Relaxed structures from a DFT study of the etch step (*Ge)(*Si)(*SiH)GeH + H2O(g) → (*Ge)(*Si)GeH(OH) + *SiH2 (H2O breaking the Ge-Si dimer bond) on Si0.5Ge0.5(100)-(2×1), with one H on each dimer atom

They can include metastable forms, forms that only their symmetry keeps from distorting, and reference structures, such as a clean host or a free molecule. Many lattices were held, and may come from another functional. Learned potentials proposed many of the starting structures, and made any amorphous part.

A slab (28 Ge, 26 H, 1 O and 28 Si atoms), relaxed in r2SCAN+rVV10 with the first 32 atoms held:
83
Lattice="11.0667 0 0 0 11.0667 0 0 0 25" pbc="T T F"
H 3.598 0.842 6.015
H 9.121 0.841 6.005
H 4.704 1.916 6.021
H 10.257 1.954 6.036
H 0.807 3.582 6.037
H 6.372 3.599 6.016
H 1.93 4.685 6.029
H 7.483 4.721 6.046
H 9.133 6.326 6.044
H 3.584 6.371 6
H 4.724 7.489 6.036
H 10.237 7.505 6.044
H 0.831 9.102 6.049
H 6.342 9.119 6.042
H 1.928 10.234 6.016
H 7.467 10.225 6.018
Ge 2.767 0 6.959
Ge 8.3 0 6.959
Si 0 2.767 6.959
Ge 5.533 2.767 6.959
Ge 2.767 5.533 6.959
Si 8.3 5.533 6.959
Si 0 8.3 6.959
Si 5.533 8.3 6.959
Si 1.383 1.383 8.343
Ge 6.917 1.383 8.343
Si 4.15 4.15 8.343
Ge 9.683 4.15 8.343
Si 1.383 6.917 8.343
Si 6.917 6.917 8.343
Ge 4.15 9.683 8.343
Ge 9.683 9.683 8.343
Si 2.724 2.805 9.675
Si 0.054 5.51 9.705
Ge 5.531 5.539 9.726
Ge 2.752 8.282 9.746
Si 8.255 8.301 9.69
Si 5.548 11.047 9.72
Ge -0.001 0.047 9.765
Ge 8.334 2.742 9.792
Ge 4.114 1.382 10.997
Ge 9.665 6.898 10.988
Si 1.366 4.12 11.137
Si 6.937 4.17 11.064
Si 1.397 9.706 11.067
Si 9.719 1.401 11.239
Ge 4.16 6.925 11.23
Ge 6.905 9.667 11.177
Ge 5.54 2.778 12.366
Si 8.279 5.545 12.367
Ge 11.049 8.326 12.367
Si 2.766 11.053 12.378
Si 0.04 2.76 12.594
Ge 2.722 5.494 12.615
Ge 8.346 11.057 12.643
Si 5.535 8.31 12.657
Si 1.45 1.276 13.847
Ge 6.833 1.439 13.938
Ge 4.231 4.089 13.944
Ge 9.634 4.239 13.866
Si 6.991 6.843 13.854
Ge 1.285 6.989 13.931
Si 9.789 9.614 13.925
Si 4.075 9.77 13.863
Si 4.998 0.459 15.117
Ge 3.265 2.189 15.142
Si 6.065 5.085 15.122
Si 10.527 6.054 15.148
Ge 8.8 7.788 15.134
Si 0.509 10.581 15.107
Ge 7.774 3.326 15.173
Ge 2.262 8.864 15.152
H 5.374 0.06 16.509
H 5.714 5.495 16.514
H 10.87 5.652 16.544
H 0.125 10.997 16.484
H 2.85 2.577 16.586
H 8.178 2.981 16.626
H 8.368 8.159 16.57
H 2.665 8.466 16.579
H 2.618 0.885 17.812
O 2.651 10.989 17.804
H 3.585 10.785 17.92

A slab (28 Ge, 26 H, 1 O and 28 Si atoms), relaxed in r2SCAN+rVV10 with the first 32 atoms held:
83
Lattice="11.0667 0 0 0 11.0667 0 0 0 25" pbc="T T F"
H 3.598 0.842 6.015
H 9.121 0.841 6.005
H 4.704 1.916 6.021
H 10.257 1.954 6.036
H 0.807 3.582 6.037
H 6.372 3.599 6.016
H 1.93 4.685 6.029
H 7.483 4.721 6.046
H 9.133 6.326 6.044
H 3.584 6.371 6
H 4.724 7.489 6.036
H 10.237 7.505 6.044
H 0.831 9.102 6.049
H 6.342 9.119 6.042
H 1.928 10.234 6.016
H 7.467 10.225 6.018
Ge 2.767 0 6.959
Ge 8.3 0 6.959
Si 0 2.767 6.959
Ge 5.533 2.767 6.959
Ge 2.767 5.533 6.959
Si 8.3 5.533 6.959
Si 0 8.3 6.959
Si 5.533 8.3 6.959
Si 1.383 1.383 8.343
Ge 6.917 1.383 8.343
Si 4.15 4.15 8.343
Ge 9.683 4.15 8.343
Si 1.383 6.917 8.343
Si 6.917 6.917 8.343
Ge 4.15 9.683 8.343
Ge 9.683 9.683 8.343
Si 2.729 2.789 9.675
Si 0.048 5.529 9.705
Ge 5.53 5.538 9.727
Ge 2.755 8.278 9.747
Si 8.278 8.292 9.687
Si 5.53 11.055 9.72
Ge 11.059 0.051 9.768
Ge 8.328 2.746 9.79
Ge 4.09 1.362 11.039
Ge 9.696 6.927 11.037
Si 1.365 4.123 11.094
Si 6.935 4.172 11.068
Si 1.397 9.706 11.061
Ge 6.911 9.667 11.124
Si 9.71 1.409 11.239
Ge 4.159 6.919 11.235
Ge 5.528 2.783 12.375
Si 8.283 5.552 12.37
Ge 0.025 8.377 12.443
Si 2.721 11.019 12.433
Si 0.044 2.796 12.557
Ge 2.707 5.462 12.591
Si 5.575 8.319 12.612
Ge 8.304 11.055 12.607
Si 1.415 1.325 13.836
Si 6.992 6.845 13.85
Si 4.139 9.76 13.844
Ge 6.822 1.439 13.937
Ge 9.638 4.247 13.863
Si 9.733 9.655 13.929
Ge 4.216 4.081 13.958
Ge 1.299 6.946 13.951
Si 4.992 0.461 15.134
Si 6.068 5.08 15.114
Ge 8.79 7.8 15.14
Si 11.024 0.077 15.198
Ge 3.245 2.181 15.159
Ge 7.779 3.324 15.165
Si 10.516 6.059 15.169
Ge 2.999 8.156 15.208
H 4.061 7.11 15.632
H 10.09 1.044 15.848
H 0.723 10.444 16.259
H 5.35 0.052 16.523
H 5.746 5.476 16.516
H 2.83 2.523 16.607
H 8.182 2.984 16.618
H 10.846 5.655 16.566
H 8.351 8.158 16.578
O 2.379 8.836 16.762
H 2.889 8.48 17.497

A slab (28 Ge, 26 H, 1 O and 28 Si atoms), relaxed in r2SCAN+rVV10 with the first 32 atoms held:
83
Lattice="11.0667 0 0 0 11.0667 0 0 0 25" pbc="T T F"
H 3.598 0.842 6.015
H 9.121 0.841 6.005
H 4.704 1.916 6.021
H 10.257 1.954 6.036
H 0.807 3.582 6.037
H 6.372 3.599 6.016
H 1.93 4.685 6.029
H 7.483 4.721 6.046
H 9.133 6.326 6.044
H 3.584 6.371 6
H 4.724 7.489 6.036
H 10.237 7.505 6.044
H 0.831 9.102 6.049
H 6.342 9.119 6.042
H 1.928 10.234 6.016
H 7.467 10.225 6.018
Ge 2.767 0 6.959
Ge 8.3 0 6.959
Si 0 2.767 6.959
Ge 5.533 2.767 6.959
Ge 2.767 5.533 6.959
Si 8.3 5.533 6.959
Si 0 8.3 6.959
Si 5.533 8.3 6.959
Si 1.383 1.383 8.343
Ge 6.917 1.383 8.343
Si 4.15 4.15 8.343
Ge 9.683 4.15 8.343
Si 1.383 6.917 8.343
Si 6.917 6.917 8.343
Ge 4.15 9.683 8.343
Ge 9.683 9.683 8.343
Si 2.722 2.809 9.673
Si 0.054 5.512 9.706
Ge 5.53 5.536 9.728
Ge 2.75 8.281 9.746
Si 8.258 8.3 9.689
Si 5.552 11.046 9.718
Ge 11.064 0.046 9.766
Ge 8.332 2.742 9.793
Ge 4.117 1.386 10.985
Ge 9.666 6.899 10.993
Si 1.366 4.126 11.138
Si 6.934 4.167 11.067
Si 1.394 9.703 11.068
Si 9.716 1.4 11.239
Ge 4.156 6.922 11.23
Ge 6.91 9.666 11.175
Ge 5.534 2.777 12.371
Si 8.276 5.545 12.366
Ge 11.051 8.323 12.382
Si 2.769 11.058 12.36
Si 0.035 2.767 12.586
Ge 2.721 5.493 12.628
Si 5.536 8.308 12.646
Ge 8.343 11.059 12.649
Si 1.46 1.291 13.822
Si 6.983 6.84 13.848
Si 4.08 9.776 13.837
Ge 6.826 1.437 13.944
Ge 9.634 4.244 13.865
Si 9.781 9.611 13.938
Ge 4.223 4.079 13.957
Ge 1.282 6.984 13.957
Si 4.991 0.449 15.117
Si 6.062 5.083 15.121
Ge 8.79 7.778 15.136
Ge 2.279 8.874 15.138
Si 0.526 10.591 15.07
Ge 3.258 2.177 15.155
Ge 7.774 3.326 15.169
Si 10.52 6.048 15.169
H 5.34 0.031 16.507
H 5.72 5.498 16.514
H 0.191 11.029 16.464
H 2.822 2.515 16.599
H 8.181 2.985 16.623
H 10.838 5.617 16.559
H 8.32 8.148 16.565
H 2.706 8.561 16.579
O 0.072 8.285 17.621
H 0.072 9.246 17.699
H 10.272 8.017 17.944

A slab (28 Ge, 26 H, 1 O and 28 Si atoms), relaxed in r2SCAN+rVV10 with the first 32 atoms held:
83
Lattice="11.0667 0 0 0 11.0667 0 0 0 25" pbc="T T F"
H 3.598 0.842 6.015
H 9.121 0.841 6.005
H 4.704 1.916 6.021
H 10.257 1.954 6.036
H 0.807 3.582 6.037
H 6.372 3.599 6.016
H 1.93 4.685 6.029
H 7.483 4.721 6.046
H 9.133 6.326 6.044
H 3.584 6.371 6
H 4.724 7.489 6.036
H 10.237 7.505 6.044
H 0.831 9.102 6.049
H 6.342 9.119 6.042
H 1.928 10.234 6.016
H 7.467 10.225 6.018
Ge 2.767 0 6.959
Ge 8.3 0 6.959
Si 0 2.767 6.959
Ge 5.533 2.767 6.959
Ge 2.767 5.533 6.959
Si 8.3 5.533 6.959
Si 0 8.3 6.959
Si 5.533 8.3 6.959
Si 1.383 1.383 8.343
Ge 6.917 1.383 8.343
Si 4.15 4.15 8.343
Ge 9.683 4.15 8.343
Si 1.383 6.917 8.343
Si 6.917 6.917 8.343
Ge 4.15 9.683 8.343
Ge 9.683 9.683 8.343
Si 2.723 2.807 9.673
Si 0.053 5.512 9.705
Ge 5.532 5.537 9.728
Ge 2.754 8.28 9.747
Si 8.256 8.3 9.69
Si 5.55 11.045 9.719
Ge 11.064 0.047 9.764
Ge 8.331 2.745 9.793
Ge 4.116 1.384 10.99
Ge 9.661 6.896 10.993
Si 1.366 4.125 11.135
Si 6.938 4.173 11.071
Si 1.397 9.705 11.063
Si 9.715 1.4 11.236
Ge 4.165 6.926 11.233
Ge 6.902 9.66 11.177
Ge 5.534 2.779 12.367
Si 8.268 5.556 12.38
Ge 11.05 8.327 12.367
Si 2.769 11.054 12.368
Si 0.035 2.767 12.584
Ge 2.729 5.492 12.616
Ge 8.342 11.052 12.64
Si 5.542 8.302 12.668
Si 1.453 1.288 13.823
Ge 6.835 1.44 13.934
Ge 9.632 4.241 13.862
Si 6.985 6.844 13.887
Ge 1.283 6.982 13.931
Si 9.777 9.603 13.925
Si 4.083 9.774 13.852
Ge 4.228 4.083 13.953
Si 4.985 0.474 15.102
Ge 3.247 2.19 15.15
Si 6.064 5.073 15.137
Ge 2.251 8.886 15.118
Si 0.498 10.601 15.075
Ge 7.777 3.322 15.171
Si 10.527 6.051 15.151
Ge 8.801 7.784 15.155
H 5.338 0.08 16.506
H 5.711 5.439 16.537
H 10.881 5.646 16.543
H 0.165 11.008 16.471
H 2.825 2.521 16.599
H 8.187 2.967 16.619
O 5.593 8.216 16.57
H 8.41 8.166 16.596
H 2.627 8.548 16.581
H 5.611 9.172 16.704
H 4.687 7.969 16.789

A slab (28 Ge, 26 H, 1 O and 28 Si atoms), relaxed in r2SCAN+rVV10 with the first 32 atoms held:
83
Lattice="11.0667 0 0 0 11.0667 0 0 0 25" pbc="T T F"
H 3.598 0.842 6.015
H 9.121 0.841 6.005
H 4.704 1.916 6.021
H 10.257 1.954 6.036
H 0.807 3.582 6.037
H 6.372 3.599 6.016
H 1.93 4.685 6.029
H 7.483 4.721 6.046
H 9.133 6.326 6.044
H 3.584 6.371 6
H 4.724 7.489 6.036
H 10.237 7.505 6.044
H 0.831 9.102 6.049
H 6.342 9.119 6.042
H 1.928 10.234 6.016
H 7.467 10.225 6.018
Ge 2.767 0 6.959
Ge 8.3 0 6.959
Si 0 2.767 6.959
Ge 5.533 2.767 6.959
Ge 2.767 5.533 6.959
Si 8.3 5.533 6.959
Si 0 8.3 6.959
Si 5.533 8.3 6.959
Si 1.383 1.383 8.343
Ge 6.917 1.383 8.343
Si 4.15 4.15 8.343
Ge 9.683 4.15 8.343
Si 1.383 6.917 8.343
Si 6.917 6.917 8.343
Ge 4.15 9.683 8.343
Ge 9.683 9.683 8.343
Si 2.724 2.805 9.674
Si 0.054 5.51 9.705
Ge 5.531 5.538 9.728
Ge 2.752 8.283 9.746
Si 8.255 8.3 9.69
Si 5.549 11.046 9.719
Ge -0.001 0.047 9.766
Ge 8.334 2.742 9.792
Ge 4.115 1.382 10.994
Ge 9.665 6.897 10.989
Si 1.366 4.122 11.136
Si 6.937 4.169 11.066
Si 1.398 9.707 11.068
Si 9.718 1.401 11.238
Ge 4.16 6.927 11.231
Ge 6.905 9.665 11.177
Ge 5.539 2.777 12.367
Si 8.277 5.546 12.369
Ge 11.05 8.325 12.365
Si 2.771 11.054 12.378
Si 0.039 2.762 12.591
Ge 2.723 5.495 12.613
Ge 8.34 11.061 12.643
Si 5.534 8.312 12.66
Si 1.458 1.287 13.841
Ge 6.823 1.434 13.941
Ge 4.227 4.086 13.942
Ge 9.632 4.238 13.866
Si 6.988 6.841 13.856
Ge 1.287 6.99 13.93
Si 9.778 9.608 13.919
Si 4.081 9.778 13.868
Si 4.998 0.458 15.14
Ge 3.269 2.191 15.148
Si 6.062 5.082 15.121
Si 10.528 6.053 15.145
Ge 8.798 7.784 15.137
Ge 2.269 8.865 15.146
Si 0.511 10.578 15.075
Ge 7.771 3.323 15.169
H 5.38 0.064 16.524
H 5.71 5.486 16.515
H 10.871 5.657 16.542
H 0.133 10.988 16.465
H 2.839 2.586 16.584
H 8.176 2.982 16.623
H 8.371 8.16 16.574
H 2.644 8.486 16.584
H 1.821 11.018 17.792
O 2.784 10.984 17.804
H 3.051 0.827 17.977

A slab (28 Ge, 26 H, 1 O and 28 Si atoms), relaxed in r2SCAN+rVV10 with the first 32 atoms held:
83
Lattice="11.0667 0 0 0 11.0667 0 0 0 25" pbc="T T F"
H 3.598 0.842 6.015
H 9.121 0.841 6.005
H 4.704 1.916 6.021
H 10.257 1.954 6.036
H 0.807 3.582 6.037
H 6.372 3.599 6.016
H 1.93 4.685 6.029
H 7.483 4.721 6.046
H 9.133 6.326 6.044
H 3.584 6.371 6
H 4.724 7.489 6.036
H 10.237 7.505 6.044
H 0.831 9.102 6.049
H 6.342 9.119 6.042
H 1.928 10.234 6.016
H 7.467 10.225 6.018
Ge 2.767 0 6.959
Ge 8.3 0 6.959
Si 0 2.767 6.959
Ge 5.533 2.767 6.959
Ge 2.767 5.533 6.959
Si 8.3 5.533 6.959
Si 0 8.3 6.959
Si 5.533 8.3 6.959
Si 1.383 1.383 8.343
Ge 6.917 1.383 8.343
Si 4.15 4.15 8.343
Ge 9.683 4.15 8.343
Si 1.383 6.917 8.343
Si 6.917 6.917 8.343
Ge 4.15 9.683 8.343
Ge 9.683 9.683 8.343
Si 2.729 2.79 9.675
Si 0.048 5.529 9.705
Ge 5.532 5.535 9.727
Ge 2.755 8.276 9.748
Si 8.279 8.29 9.687
Si 5.53 11.054 9.719
Ge 11.06 0.05 9.767
Ge 8.33 2.745 9.79
Ge 4.089 1.359 11.037
Ge 9.696 6.925 11.039
Si 1.366 4.124 11.095
Si 6.935 4.168 11.069
Si 1.396 9.704 11.062
Ge 6.91 9.663 11.123
Si 9.71 1.405 11.239
Ge 4.161 6.917 11.234
Ge 5.528 2.777 12.375
Si 8.284 5.548 12.369
Ge 0.026 8.374 12.444
Si 2.72 11.016 12.433
Si 0.047 2.792 12.554
Ge 2.71 5.461 12.593
Si 5.575 8.315 12.613
Ge 8.305 11.047 12.607
Si 1.415 1.323 13.837
Si 6.992 6.84 13.849
Si 4.139 9.758 13.844
Ge 6.821 1.431 13.935
Ge 9.638 4.239 13.861
Si 9.734 9.649 13.931
Ge 4.216 4.077 13.958
Ge 1.302 6.944 13.953
Si 4.992 0.457 15.137
Si 6.069 5.074 15.113
Ge 8.79 7.793 15.139
Si 11.003 0.096 15.195
Ge 3.244 2.178 15.161
Ge 7.778 3.317 15.162
Si 10.515 6.051 15.164
Ge 2.992 8.168 15.215
H 4.036 7.118 15.67
H 10.052 1.077 15.798
H 0.676 10.491 16.292
H 5.352 0.047 16.524
H 5.746 5.472 16.515
H 2.828 2.524 16.609
H 8.181 2.977 16.616
H 10.845 5.649 16.562
H 8.351 8.15 16.577
O 2.388 8.92 16.742
H 2.651 8.382 17.496

A slab (28 Ge, 26 H, 1 O and 28 Si atoms), relaxed in r2SCAN+rVV10 with the first 32 atoms held:
83
Lattice="11.0667 0 0 0 11.0667 0 0 0 25" pbc="T T F"
H 3.598 0.842 6.015
H 9.121 0.841 6.005
H 4.704 1.916 6.021
H 10.257 1.954 6.036
H 0.807 3.582 6.037
H 6.372 3.599 6.016
H 1.93 4.685 6.029
H 7.483 4.721 6.046
H 9.133 6.326 6.044
H 3.584 6.371 6
H 4.724 7.489 6.036
H 10.237 7.505 6.044
H 0.831 9.102 6.049
H 6.342 9.119 6.042
H 1.928 10.234 6.016
H 7.467 10.225 6.018
Ge 2.767 0 6.959
Ge 8.3 0 6.959
Si 0 2.767 6.959
Ge 5.533 2.767 6.959
Ge 2.767 5.533 6.959
Si 8.3 5.533 6.959
Si 0 8.3 6.959
Si 5.533 8.3 6.959
Si 1.383 1.383 8.343
Ge 6.917 1.383 8.343
Si 4.15 4.15 8.343
Ge 9.683 4.15 8.343
Si 1.383 6.917 8.343
Si 6.917 6.917 8.343
Ge 4.15 9.683 8.343
Ge 9.683 9.683 8.343
Si 2.729 2.789 9.674
Si 0.048 5.529 9.705
Ge 5.53 5.538 9.727
Ge 2.754 8.278 9.747
Si 8.279 8.29 9.688
Si 5.531 11.054 9.719
Ge 11.059 0.051 9.768
Ge 8.329 2.745 9.79
Ge 4.09 1.361 11.037
Ge 9.697 6.928 11.04
Si 1.365 4.123 11.094
Si 6.935 4.171 11.068
Si 1.397 9.706 11.062
Ge 6.911 9.665 11.124
Si 9.71 1.408 11.239
Ge 4.158 6.92 11.235
Ge 5.527 2.781 12.374
Si 8.284 5.55 12.369
Ge 0.028 8.376 12.446
Si 2.722 11.017 12.433
Si 0.045 2.795 12.556
Ge 2.708 5.461 12.592
Si 5.575 8.317 12.612
Ge 8.305 11.053 12.607
Si 1.415 1.324 13.836
Si 6.991 6.843 13.849
Si 4.139 9.759 13.845
Ge 6.822 1.437 13.936
Ge 9.638 4.245 13.863
Si 9.733 9.652 13.929
Ge 4.215 4.078 13.958
Ge 1.302 6.944 13.954
Si 4.993 0.46 15.134
Si 6.068 5.077 15.113
Ge 8.789 7.797 15.139
Si 11.014 0.086 15.195
Ge 3.245 2.178 15.16
Ge 7.779 3.322 15.163
Si 10.515 6.057 15.169
Ge 2.997 8.16 15.214
H 4.055 7.116 15.653
H 10.071 1.06 15.823
H 0.7 10.467 16.275
H 5.352 0.052 16.523
H 5.745 5.474 16.515
H 2.829 2.522 16.608
H 8.182 2.982 16.617
H 10.846 5.654 16.566
H 8.35 8.156 16.577
O 2.371 8.859 16.758
H 2.835 8.463 17.502

A slab (28 Ge, 26 H, 1 O and 28 Si atoms), relaxed in r2SCAN+rVV10 with the first 32 atoms held:
83
Lattice="11.0667 0 0 0 11.0667 0 0 0 25" pbc="T T F"
H 3.598 0.842 6.015
H 9.121 0.841 6.006
H 4.704 1.916 6.021
H 10.257 1.954 6.036
H 0.807 3.582 6.037
H 6.372 3.599 6.017
H 1.93 4.685 6.029
H 7.483 4.721 6.046
H 9.133 6.326 6.044
H 3.584 6.371 6
H 4.724 7.488 6.036
H 10.237 7.505 6.044
H 0.831 9.102 6.049
H 6.342 9.119 6.042
H 1.928 10.234 6.017
H 7.467 10.225 6.018
Ge 2.767 0 6.959
Ge 8.3 0 6.959
Si 0 2.767 6.959
Ge 5.533 2.767 6.959
Ge 2.767 5.533 6.959
Si 8.3 5.533 6.959
Si 0 8.3 6.959
Si 5.533 8.3 6.959
Si 1.383 1.383 8.343
Ge 6.917 1.383 8.343
Si 4.15 4.15 8.343
Ge 9.683 4.15 8.343
Si 1.383 6.917 8.343
Si 6.917 6.917 8.343
Ge 4.15 9.683 8.343
Ge 9.683 9.683 8.343
Si 2.729 2.788 9.674
Si 0.047 5.53 9.705
Ge 5.531 5.536 9.728
Ge 2.755 8.277 9.748
Si 8.278 8.291 9.686
Si 5.53 11.054 9.719
Ge 11.059 0.05 9.767
Ge 8.328 2.745 9.791
Ge 4.089 1.359 11.038
Ge 9.694 6.926 11.038
Si 1.365 4.123 11.091
Si 6.933 4.169 11.07
Si 1.395 9.705 11.062
Ge 6.908 9.661 11.123
Si 9.709 1.405 11.238
Ge 4.159 6.918 11.235
Ge 5.528 2.776 12.376
Si 8.283 5.549 12.369
Ge 0.03 8.369 12.443
Si 2.723 11.011 12.432
Si 0.043 2.796 12.553
Ge 2.708 5.459 12.589
Si 5.574 8.316 12.614
Ge 8.3 11.051 12.604
Si 1.425 1.331 13.83
Si 6.99 6.84 13.849
Si 4.134 9.75 13.847
Ge 6.817 1.43 13.938
Ge 9.633 4.241 13.862
Si 9.724 9.637 13.923
Ge 4.216 4.078 13.955
Ge 1.304 6.94 13.952
Si 4.991 0.45 15.136
Si 6.065 5.077 15.116
Ge 8.789 7.785 15.145
Si 10.959 0.136 15.156
Ge 3.251 2.179 15.164
Ge 7.771 3.318 15.159
Si 10.519 6.048 15.166
Ge 2.989 8.157 15.229
H 9.999 1.124 15.73
H 4.038 7.121 15.674
H 0.568 10.601 16.341
H 5.35 0.046 16.525
H 5.74 5.474 16.515
H 2.826 2.522 16.609
H 8.179 2.979 16.611
H 10.848 5.646 16.563
H 8.353 8.153 16.58
H 1.762 9.454 16.725
O 2.443 8.776 16.819
